Calculated properties

compound, system, theory, remark, result
amorphous HfO₂ slab terminated by 6.7 F per nm², "reaction Hf(MeCp)2Me(OMe) → Hf(MeCp)2(OMe)* + Me* (Hf(MeCp)2Me(OMe) = methoxo(methyl)bis(methylcyclopentadienyl)hafnium), 1.19 nm² supercell", rev-vdW-DF2//r2SCAN+rVV10, r2SCAN+rVV10 missed its lab check on barriers; a lower path may exist; crowded by its periodic images; one patch of a glass that a learned potential made; the slab has a lower form, barrier height measured from the adsorbed state 0.96 eV; ΔETS (vs. separated reactants) -0.62 eV
"methylated amorphous SiO2 (a model of SiOCH), with 2.8 Si-CH3 and 1.4 OH per nm², carrying the product of O-H* + Ru(acac)2(CO)2 → O-Ru(acac)(CO)2* + Hacac", "reaction Ru(acac)(CO)2* + H2 → RuH(CO)2* + Hacac, 1.45 nm² cell, gas at 10 Pa", transition-state theory on rev-vdW-DF2//r2SCAN+rVV10, not checked against measurements; one patch of a glass that a learned potential made; the slab may have a lower form, "lg(r_net / s⁻¹) per site, competing pathways excluded, T = 150 °C -2.9; lg(r_net / s⁻¹) per site, competing pathways excluded, T = 250 °C -1.9; lg(r_net / s⁻¹) per site, competing pathways excluded, T = 350 °C -1.3; lg(r_net / s⁻¹) per site, competing pathways excluded, T = 450 °C -0.8"
pristine Ru(0001), "reaction [C9H15N2]* + Hf(NMe2)4 → NMe2* + [C9H15N2]Hf(NMe2)3* (Hf(NMe2)4 = tetrakis(dimethylamido)hafnium) at a full inhibitor layer of 1,3-diisopropylimidazol-2-ylidene (bound by IiPr → C9H15N2* + ½ H2; 1.9 per nm²), supercell area 1.57 nm², p_gas = 10 Pa", transition-state theory on optB88-vdW//r2SCAN+rVV10, "not checked against measurements; from a constrained structure, not a true saddle; with estimated vibrations", "log10 of the surface reaction rate constant relative to the adsorbed state, k in s⁻¹, T = 250 °C -32.3"
W(110) with a (2×1) overlayer of 0.5 ML O in threefold hollow sites, "reaction Hf(NMe2)4 → C8H23HfN4* + H* (by C-H scission, on the surface's metal atoms; Hf(NMe2)4 = tetrakis(dimethylamido)hafnium) at a full inhibitor layer of aniline (bound by aniline → C6H6N* + ½ H2; 3.5 per nm²), supercell area 1.70 nm², p_gas = 10 Pa", transition-state theory on rev-vdW-DF2//r2SCAN+rVV10, "not checked against measurements; a product has no bond to the surface, and might desorb; with estimated vibrations", "decadic logarithm of the reverse reaction rate constant, k in s⁻¹, at 250 °C 2.0"
bare TiN(100), "reaction Y(MeCp)3 → Y(MeCp)2* + MeCp* (Y(MeCp)3 = tris(methylcyclopentadienyl)yttrium), 1.16 nm² cell", r2SCAN+rVV10, not checked against measurements; the path was followed in a higher electronic state, reaction energy from the separated reactants to the adsorbed products -1.44 eV
bare Cu(111), "reaction Hf(NMe2)4 → C8H23HfN4* + H* (by C-H scission; Hf(NMe2)4 = tetrakis(dimethylamido)hafnium) at a full inhibitor layer of butyltrihydroxysilane (bound by Si(nBu)(OH)3 → SiC4H11O3* + ½ H2; 5.4 per nm²), less one molecule per cell,, 1.48 nm² cell", rev-vdW-DF2//r2SCAN+rVV10, "not checked against measurements; from a constrained structure, not a true saddle; the inhibitors move aside, over an unknown barrier; the reference layer relaxed to a lower form", ΔETS (vs. separated reactants) 2.98 eV; barrier height measured from the adsorbed state 3.48 eV